First-principles data

Formula; Symmetry; Case; Method; Remark; Substitution energy [eV]
tetragonal Ba2TaRuO6; No. 123; phosphorus at the oxygen position (next to 2 Ta), 1 in 24; DFT (PBEsol); -; 7.9
wurtzite MgTe; P63mc; Hg substituting for Mg, 1 in 18; DFT-LDA; doubtful: it includes the strain energy of another functional's geometry; 1.5
Mg2Mo3O8; P63mc; In substituting for Mo, 1 in 6; HSE06 hybrid DFT; doubtful: it includes the strain energy of another functional's geometry; 3.0
tetragonal ScHfN2; No. 123; titanium at the hafnium position, 1 in 8; r2SCAN meta-GGA; doubtful; 0.3
triclinic La6BiAs3Te2; No. 2; potassium at the lanthanum position (next to 3 As, 2 Bi and 1 Te), 1 in 18; r2SCAN+SOC; doubtful: it includes the strain energy of another functional's geometry; 2.1
orthorhombic YbCuSb; No. 36; arsenic at the antimony position, 1 in 8; HSE06 hybrid DFT; doubtful: it includes the strain energy of another functional's geometry; -0.6
trigonal V10Ge7; No. 162; indium at the germanium position (12-fold site), 1 in 14; HSE06 hybrid DFT; doubtful: this method may have relaxed the cell to another structure than the given one; 1.6
monoclinic HfZr5TiN7; No. 8; phosphorus at the nitrogen position (site 2 of 7), 1 in 21; DFT (PBEsol); -; 2.6
monoclinic Pb3S2Se; No. 15; arsenic at the selenium position, 1 in 6; optB88-vdW; doubtful: it includes the strain energy of another functional's geometry; 1.6
orthorhombic Ca2SnO4; No. 55; sodium at the calcium position, 1 in 8; r2SCAN meta-GGA; -; 5.2
tetragonal MnAlSi; No. 129; indium at the aluminum position, 1 in 8; HSE06 hybrid DFT; doubtful; 0.7
monoclinic MgSn5Te6; No. 12; bismuth at the tin position (site 2 of 3), 1 in 15; HSE06 hybrid DFT; doubtful: it includes the strain energy of another functional's geometry; 0.7
V3B2; P4/mbm; Sb substituting for V (12-fold site), 1 in 18; DFT (PBEsol); -; 2.7
rhombohedral Hf2V3Pt; No. 166; palladium at the platinum position, 1 in 4; MACE-MPA-0 (machine-learned potential); -; 1.3
post-perovskite MgGeO3; -; platinum at the germanium position, 1 in 6; DFT (PBEsol); -; 3.3
Al3N2As; P63mc; Mg substituting for Al (next to 4 N), 1 in 24; DFT (PBEsol); -; -0.9
ZnB4O7; Cmcm; Al substituting for B (site 1 of 2), 1 in 16; BLYP+D3; doubtful: it includes the strain energy of another functional's geometry; -1.3
stannite-type Cu2CdSnSe4; -; lead at the copper position, 1 in 8; WC; doubtful: it includes the strain energy of another functional's geometry; 1.0
orthorhombic Mg2C3; No. 58; gallium at the magnesium position, 1 in 12; PBEsol+D3(BJ); doubtful: it includes the strain energy of another functional's geometry; 2.0
triclinic VMo2S4; No. 2; tantalum at the vanadium position, 1 in 4; TM; doubtful: it includes the strain energy of another functional's geometry; 0.8
Mg2GeO4; Fd-3m; Sr substituting for Mg, 1 in 8; mBEEF; doubtful: it includes the strain energy of another functional's geometry; 2.4
Ta3NbMo4; P4/mmm; Ti substituting for Nb, 1 in 4; DFT (PBEsol); -; 0.1
monoclinic Sc2In3AlN6; No. 10; oxygen at the nitrogen position (next to 2 Al, 3 In and 1 Sc), 1 in 12; WC; doubtful: it includes the strain energy of another functional's geometry; -2.0
hexagonal KAs4O6Br; No. 191; tin at the arsenic position, 1 in 12; SevenNet-l3i5 (machine-learned potential); -; 0.3